Computed values

SiO* → O* + Si* on Si-precovered Ru(0001) (15.7 Si atoms/nm²), A = 1.02 nm² | RPBE//rev-vdW-DF2 (remark: not checked against measurements; the layer is metastable) | surface reaction energy ΔE, each adsorbate in its own cell 0.26 eV